Simulation summary

Crystal  Symmetry  System  Functional  Theoretical band gap [eV]
Cd1 S2 Zn1  P3m1  -  TASK  2.93
Ga1 N2 Sc1  Pmm2  -  TASK  2.21
Hf1 O8 Sn3  P-4m2  uniaxially strained by -1% along [001]  HSE06  4.02
O4 Sc2 Zn1  R3m  at 8 gigapascals  HSE06  4.50